{"compound": "SiC", "space_group": "P63mc, No. 186", "system": "6H structure, (0001)[1-100] shear strain applied, other strain components free to relax", "method": "r²SCAN", "volume change (at 1.4% shear strain) [%]": 0.0, "volume change (at 3.5% shear strain) [%]": 0.0, "volume change (at 7% shear strain) [%]": 0.0, "volume change (at 10.5% shear strain) [%]": -0.1, "volume change (at 14% shear strain) [%]": -0.1, "volume change (at 17.5% shear strain) [%]": -0.3}
{"compound": "Ru", "space_group": "Fm-3m, No. 225", "system": "fully relaxed (110)[1-10] shear deformation", "method": "r²SCAN", "volume change (at 1.4% shear strain) [%]": 0.0, "volume change (at 3.5% shear strain) [%]": 0.0, "volume change (at 7% shear strain) [%]": 0.2, "volume change (at 10.5% shear strain) [%]": 0.4}